an extra O atom in amorphous Ru50Ti50, mean over cells by r2SCAN on a learned potential's geometries (remark: a learned potential made the glass) => average hop distance along the lowest-barrier percolating path 1.3 Å
one additional F atom incorporated in an amorphous Ru70Ta30 matrix, mean of the per-cell values by r2SCAN on a learned potential's geometries (remark: an unconverged hop may be higher; a learned potential made the glass) => average hop distance along the lowest-barrier percolating path 1.6 Å